vacuum-separated ZrO2 (010) slab containing 6 cation layers and constructed from the monoclinic structure (space group P21/c), 1 O replaced by 2 Cl apiece on each surface per 27 Å² cell | one-shot HSE06 on r2SCAN+rVV10 orbitals and geometries (remark: this method missed its lab check; the k-mesh can miss a band edge) | ionisation energy from the bulk band edge (mean of both faces) 9.31 eV
vacuum-separated Hf0.5Zr0.5O2 (101) slab containing 8 cation planes and constructed from the non-centrosymmetric orthorhombic structure (space group Pca2_1), polar c axis, alternating Hf/Zr planes, Cl⁻ and H⁺ added to the positive and negative faces respectively, 1 of each per 37 Å² surface cell | one-shot HSE06 on r2SCAN+rVV10 orbitals and geometries (remark: this method missed its lab check; sensitive to the arrangement of H; the k-mesh can miss a band edge) | bulk-referenced ionization potential of the positively polarized surface 8.19 eV | bulk-based ionization potential (IP) of the negative polar face 6.84 eV
slab model of the antipolar orthorhombic Pbca HfO2 (100) surface (free-standing, 6 cation layers), planes indexed using lattice constants 10.0, 5.2, 5.0 Å, after adsorption of 2 NH3 on each face of the 26 Å² cell | one-shot HSE06 on r2SCAN+rVV10 orbitals and geometries (remark: this method missed its lab check; sensitive to the arrangement of H; the k-mesh can miss a band edge) | ionisation energy from the bulk band edge (mean of both faces) 6.16 eV
substrate-free brookite-type TiO2 film ((100) orientation, 6 cation layers), indices based on a 9.2 × 5.4 × 5.1 Å unit cell, bare surfaces | one-shot HSE06 on r2SCAN+rVV10 orbitals and geometries (remark: not checked against measurements; the k-mesh can miss a band edge) | mean IE of the two faces 8.80 eV